Task: estimate the HSE06 ΔSCF on r²SCAN+rVV10 geometries result for a Cl atom (in Cl4Ta; bonded to Ta) of reacted TaCl5 (split into Cl4Ta (on In and O) and Cl (on Ga)) on amorphous InGaZnO4 with a surface OH density of 6.9 nm⁻² (coverage 0.86 per nm²) (remark: not checked against measurements; one small patch, and a learned potential made the glass; the surface is metastable, as it has a lower form; other products may be lower).
Answer: core-level Cl 2p3/2 binding-energy shift (relative to Cl bonded to Ta in gaseous TaCl5, a mean over 5 such atoms) -2.96 eV